{"formula": "TaNb6VSe4", "sg": "No. 107", "xc": "optB88-vdW", "remark": "doubtful: it includes the strain energy of another functional's geometry", "formation energy referenced to the P4mm phases of TaNb3Se2 and Nb3VSe2 [meV/atom]": 7.527}